| Crystal | Symmetry | Method | Remark | K0 [GPa] |
|---|---|---|---|---|
| orthorhombic Ti₄Cu₅Ag | Cmmm | EAM (force field) | doubtful: it relaxed to a cell whose proportions differ from the given one's by over 8% | 111 |
| cubic Sc₃ZnO | Pm3̄m | HSE06 | - | 107 |